Crystal  Symmetry  System  Functional  Remark  Base-10 logarithm of the number of vacancies per host atom needed to bind half of the sulfur atoms at 100 °C  Base-10 logarithm of the number of vacancies per host atom needed to bind half of the sulfur atoms at 400 °C  Base-10 logarithm of the number of vacancies per host atom needed to bind half of the sulfur atoms at 800 °C
TiAl3  I4/mmm  S trapped at a vacancy of Al, the lowest of the inequivalent Al sites  RPBE on rescaled r²SCAN geometries  not checked against measurements  -57.1  -32.0  -20.4
Ta2N  P-31m  S trapped at a vacancy of N, the lowest of the inequivalent N sites  r²SCAN  not checked against measurements; the lowest interstitial has a host atom off its site, which may take a high barrier to reach; in the undisturbed crystal it would dissolve less, bind to vacancies more strongly and perhaps move faster  -36.2  -20.1  -12.7
Al3 Nb1  No. 139  S bound to the Al vacancy, the lowest of the inequivalent Al sites  RPBE on rescaled r²SCAN geometries  not checked against measurements  -53.1  -30.0  -19.2